Calculated properties

According to DFT-r2SCAN, Y6Ru5Zn (Cmmm) has a N(E_F) of 0.49 per eV per atom. According to DFT-r2SCAN, Zr3Ru5B2 (P4/mbm) has a N(E_F) of 0.52 per eV per atom. According to DFT-r2SCAN, Sc4GeSiN2 (P-6m2) has a N(E_F) of 0.26 per eV per atom. According to DFT-r2SCAN, ZnMnAlS4 (Imma) has a N(E_F) of 0.23 per eV per atom. According to r2SCAN+rVV10, Ca2IrB (R3m) has a N(E_F) of 0.55 per eV per atom. At the DFT-r2SCAN level, La2Pt4Si3Sb (P-4m2) shows a N(E_F) of 0.52 per eV per atom. At the DFT-r2SCAN level, V4MoSn (Cmmm) shows a N(E_F) of 0.80 per eV per atom. According to DFT-r2SCAN, NbPt8Ga2 (C2/m) has a N(E_F) of 0.71 per eV per atom. According to DFT-r2SCAN, YRh6Sb4 (P-6m2) has a N(E_F) of 0.50 per eV per atom. According to DFT-r2SCAN, AgZn4Ga (C2/m) has a N(E_F) of 0.26 per eV per atom. At the DFT-r2SCAN level, V2RuPd6 (C2/m) shows a N(E_F) of 0.90 per eV per atom. According to DFT-r2SCAN, L12 TiIr3 (Pm-3m) has a N(E_F) of 0.67 per eV per atom. According to DFT-r2SCAN, Ba2Pd4SnSb3 (P-4m2) has a N(E_F) of 0.50 per eV per atom. According to DFT-r2SCAN, Tb2Pd2In (P4/mbm) has a N(E_F) of 0.50 per eV per atom. According to DFT-r2SCAN, MgPd4Zn2Sn (P4/mmm) has a N(E_F) of 0.34 per eV per atom. According to DFT-r2SCAN, CaIrSn5 (P4/mmm) has a N(E_F) of 0.32 per eV per atom. According to DFT-r2SCAN, Ni5Zn (Pmmn) has a N(E_F) of 0.94 per eV per atom. At the DFT-r2SCAN level, ScAg2Ga2 (R-3m) shows a N(E_F) of 0.31 per eV per atom. At the DFT-r2SCAN level, ZrZnGe (I4/mmm) shows a N(E_F) of 0.36 per eV per atom. At the DFT-r2SCAN level, ScTi3Ga3 (P63/m) shows a N(E_F) of 0.48 per eV per atom. According to DFT-r2SCAN, La3PtAg (C2/m) has a N(E_F) of 0.79 per eV per atom. According to DFT-r2SCAN, Ca2IrPtGe4 (Amm2) has a N(E_F) of 0.35 per eV per atom. At the DFT-r2SCAN level, Mg6PtSn2 (Immm) shows a N(E_F) of 0.42 per eV per atom. According to DFT-r2SCAN, Ti2Ta (P-1) has a N(E_F) of 1.21 per eV per atom.